First-principles data

[r²SCAN] a-InGaZnO (In:Ga:Zn = 2:1:1), In atom (bonded to 6 O; 3.65 Å from the defect) at an O vacancy (charge +2; the missing O was bonded to 2 In and 1 Ga; nearest metals In at 2.0 Å, In at 2.3 Å, Ga at 2.5 Å, In at 3.1 Å and In at 3.4 Å) (remark: not checked against measurements; a learned potential made the glass; includes a lasting rearrangement of the glass; without the cell's charged background, about 0.2 eV higher per unit of positive charge; with the core hole its sign may differ): initial-state In 1s core-level binding energy shift relative to the In average in the defect-free film = 0.53 eV, defect-induced initial-state shift in the In 1s binding energy of the same atom = 0.26 eV
[harmonic transition-state theory on RPBE//rev-vdW-DF2] decomposition of SiH3CH3* to SiH2CH3* + H* over silicon-terminated Mo3Si(110) with preadsorbed bromine (7.4 atoms/nm²), surface cell area 1.35 nm² (remark: the layer rearranges into a higher form than its reference, and a lower one may exist): log10 of the backward rate constant in site⁻¹ s⁻¹ at 300 °C and unit coverages = 6.1, log10 of the reactive uptake coefficient at 300 °C, excluding site blocking by the layer = -20.8
[r²SCAN] a-InGaZnO (In:Ga:Zn = 2:1:3), O atom (bonded to 1 In and 2 Ga; 3.00 Å from the defect) at an O vacancy holding one H (charge -1; as H on metal; the missing O was bonded to 2 In and 1 Ga; nearest metals Ga at 2.0 Å, In at 2.4 Å, In at 2.4 Å, Zn at 3.1 Å and Ga at 3.1 Å) (remark: such values missed their lab check; a learned potential made the glass; it may ionize in a larger cell; metals trap two of the electrons, and in HSE06 such forms are almost never as stable as charge +1; includes a lasting rearrangement of the glass): ¹⁷O C_Q = 3.22 MHz, electric-field-gradient (EFG) asymmetry η = 0.69
[rev-vdW-DF2] SiH3CH3 on Si-terminated NiSi2(111) with 15.6 Ni atoms per nm² preadsorbed, surface cell area 1.15 nm²: nearest surface Ni distance from adsorbate Si = 2.41 angstrom, shortest Si-Si bond length at the adsorbate/surface interface = 2.74 angstrom, nearest surface Ni distance from adsorbate H = 1.54 angstrom, C–H bond length in the adsorbate = 1.10 angstrom, C–Si bond length in the adsorbate = 1.90 angstrom, longest intra-adsorbate Si-H bond length = 1.74 angstrom
[BEEF-vdW on rescaled rev-vdW-DF2 geometries] Ag in place of one Mo atom 2.4 Å below the Si-terminated hexagonal MoSi2(10-11) surface (remark: the same calculation in rev-vdW-DF2 missed its lab check on pure metals; metastable, as a structure with a displaced host atom lies lower): E_f(Ag_Mo) with respect to solid Ag and Mo = 3.06 eV, solute segregation energy (zero at the corresponding site 4.6 Å deep, negative where this site is more stable) = -0.60 eV
[DLPNO-CCSD(T)/CBS//B3LYP-D4 plus ωB97M-V/SMD solvation] wet-etch reaction in which aqueous NH2O⁻ breaks the Si-Si bond of silicon modeled as a SiH(SiH3)F-SiH3 cluster, 3 extra explicit H2O, [etchant] = 1 M, associative pathway (remark: this method missed its lab check): free energy of activation ΔG_act (25 °C, max. rise from reactants or any prior minimum) = 60.6 kJ mol⁻¹, log10 of the pseudo-first-order Eyring rate constant per bond in s⁻¹ at 25 °C and 1 mol/L etchant = 2.2
[r²SCAN ΔSCF on r²SCAN+rVV10 geometries] AlN(0001), with three F for every four top Al atoms, C atom (bonded to 3 H and N; C-N 1.51 Å) of intact adsorbed SiMe3(NMe2), coverage 1.00 per nm² (remark: not checked against measurements; the slab has an unscreened polarization field; a bond of the surface opens): EB(C 1s) − EB(C 1s of C bonded to 3 H and one N in SiMe3(NMe2) gas) = 0.40 eV, initial-state shift ΔE_init(C 1s) relative to C bonded to 3 H and N in a free Me3SiNMe2 molecule = 1.83 eV, final-state contribution to the C 1s core-level shift relative to C bonded to 3 H and N in gas-phase SiMe3(NMe2) = -1.43 eV
[PBEsol] polar Pca2₁ phase of Hf0.75Zr0.25O2 with 12.5 cat.% Y and compensating vacancies on 3.12% of O sites, zero stress, single Hf21Zr7Y4O62 SQS, single domain, axis 1 ∥ long axis, axis 3 ∥ P (fluorite reference) (remark: not checked against measurements): piezo coefficient d33 = -1.1 pm/V, piezo coefficient d31 = 2.8 pm/V, piezo coefficient d32 = -3.4 pm/V, piezo coefficient d15 = 4.6 pm/V, piezo coefficient d24 = 10.3 pm/V, clamped-film piezoelectric coefficient d33,f along c = -1.44 pm/V